Simulation summary

subsurface S interstitial at the Al-terminated Al3Ti(110) surface, 1.4 × 10¹⁴ S atoms/cm², most stable position in the 2.15–5 Å depth range
functional: BEEF-vdW on rescaled rev-vdW-DF2 geometries
remark: the same calculation in rev-vdW-DF2 missed its lab check on pure metals; metastable, as a structure with a displaced host atom lies over 1 eV lower
ΔE_abs of S vs. gas-phase H2S − H2 (negative = exothermic): 2.09 eV
energy relative to the adsorbed state S*: 4.09 eV

amorphous In-Ga oxide (In:Ga = 2:1), In atom (bonded to 5 O; to 6 O without the defect; 2.47 Å from the defect) at an O vacancy (charge +2; the missing O was bonded to 4 In; nearest metals In at 2.3 Å, In at 2.3 Å, In at 2.5 Å, In at 2.7 Å and Ga at 3.8 Å)
functional: HSE06 on r²SCAN geometries
remark: such values missed their lab check, which had only other elements; a learned potential made the glass
¹¹⁵In quadrupole coupling C_Q (eQV_zz/h): 233 MHz